{"compound": "Mg2Pd3As2", "space_group": "C2/m", "method": "mTASK", "D(E) averaged from about 0.2 eV below to about 0.2 eV above EF [states/eV per atom]": 0.344}
{"compound": "Zr4CoAg", "space_group": "P4/mcc", "method": "EAM (force field)", "stiffness matrix element C44 [GPa]": 35.08, "ν (Hill average)": 0.404, "polycrystalline longitudinal sound velocity [km/s]": 4.385, "S-wave velocity of the polycrystalline material [km/s]": 1.761, "elastic Debye temperature θD [K]": 219.1}
{"compound": "NbSnS3Se", "space_group": "P3m1", "system": "As_S (site 6 of 6), 1 out of 18", "method": "optB88-vdW", "D(E) averaged from about 0.4 eV below to about 0.4 eV above EF [states/eV per atom]": 0.349}
{"compound": "NiGe2", "space_group": "Fm-3m", "method": "MACE-MPA-0 (machine-learned potential)", "B0 [GPa]": 114}
{"compound": "Ga2Se5", "space_group": "I4/m", "system": "Si substituting for Ga, 1 in 8", "method": "MACE-MPA-0 (machine-learned potential)", "substitution energy [eV]": 0.25}
{"compound": "Sc2Rh6B", "space_group": "Fm-3m", "system": "neutral V_B, supercell of 36 atoms", "method": "r2SCAN", "D(E) averaged from about 0.4 eV below to about 0.4 eV above EF [states/eV per atom]": 0.747}
{"compound": "ZrTaNb2", "space_group": "P4/mmm", "system": "neutral V_Zr, 32-atom supercell, referenced to the pure elements", "method": "HSE06", "remark": "doubtful: it includes the strain energy of another functional's geometry", "ΔEf [eV]": 2.62}
{"compound": "YCuP", "space_group": "P-6m2", "method": "HSE06", "theoretical band gap [eV]": 0.00}